Calculated properties

Q: What does optB88-vdW//rev-vdW-DF2 give for the reaction MoCp(CO)2(NO)* → MoCp(CO)2* + NO* on Mo(321) precovered with 1.8 (Cp) per nm² (simulation cell of 1.67 nm² in the surface plane) (remark: the same calculation in rev-vdW-DF2 missed its lab check on clean surfaces' barriers; the saddle has no imaginary mode on a rigid slab)?
A: The E$_{TS}$ relative to the gas-phase reactant is -4.45 eV.